First-principles data

[r2SCAN+U] Ca2 Co1 O6 Te1 (P2_1/c): Gibbs free energy of OH adsorption = 0.34 eV, O₂ evolution overvoltage = 0.52 V, ΔG_O* − ΔG_OH* = 1.75 eV, distance of the descriptor ΔG(*O) − ΔG(*OH) from 1.6 eV = 0.15 eV
[DFT (r2SCAN)] Ba2 F20 Re1 Zr3 (P1): formation energy per atom = -3.75 eV per atom
[DFT (r2SCAN)] Cr3 Mn1 V6 (P2_1/m): B0 = 133 GPa
[a hydrogen-like model (on r2SCAN+rVV10's band mass)] silver plumbite (C2/c), H interstitial (remark: a hydrogen-like estimate): DD-RSH-CAM depth of the defect's deepest level from the nearer band edge = 0.05 eV, DD-RSH-CAM donor level of Hi below the conduction band minimum = 0.05 eV
[DFT (r2SCAN)] O1 Pb1 Y1 (P4/nmm): G = 32 GPa, elastic modulus (E) = 84 GPa
[DFT (r2SCAN)] Cd1 Cu2 S2 Se2 Si1 (C2): mass density = 4.92 g cm⁻³, decomposition energy ΔEd (compound minus competing phases) = 12 meV atom⁻¹, crystal binding energy relative to isolated atoms = 3.61 eV per atom
[RPBE] Co5 Ga1 Mn4(001) surface (P4/mmm): E_ads(N) from RPBE = -0.72 eV
[HSE06 with spin-orbit coupling where it matters, over all directions] Ca4In6O13 (Iba2): effective mass of electrons = 0.36 m0
[r2SCAN+U] Fe13 O30 Ti7 (P1): largest atom-resolved magnetic moment = 3.90 μ_B, μ_0M_s = 0.09 T, energy change from FM to the most stable non-FM ordering = -85 meV per magnetic atom
[DFT (r2SCAN)] Cu1 Ni3 O6 (P-1): mass density = 5.46 g cm⁻³, decomposition energy ΔEd (compound minus competing phases) = 27 meV atom⁻¹, crystal binding energy relative to isolated atoms = 4.44 eV per atom, N(EF) = 0.16 per eV per atom
[G0W0 from HSE06] Ag2 Cd1 S4 Sn1 (Pm), start: HSE06: minimum direct G0W0 band gap (HSE06 starting point) = 0.76 eV, G0W0 offset of the lowest direct gap above the band gap (HSE06 starting point) = 0.00 eV
[r2SCAN+rVV10] Au2 Hg1 S1 Se3 Sn1(111) surface (Cm) (remark: may be polar): surface energy per unit area = 0.33 J m⁻²
[r2SCAN+rVV10] Al2 Ga1 Sb3(010) surface (Cc): ionization energy = 4.98 eV
[DFT (r2SCAN)] Ho4Mg3Ni2 (P2/m): formation energy per atom = -0.27 eV per atom
[DFT (r2SCAN)] Cs4 O4 Ru1 (C2/m) (remark: the magnetic order is undecided): largest atom-resolved magnetic moment = 1.00 μ_B, μ_0M_s = 0.00 T, energy change from FM to the most stable non-FM ordering = 0.0 meV per magnetic atom
[DFT (r2SCAN)] Bi1 Sc6 Se3 (P2_1/m): cell volume per atom = 22.7 A^3/atom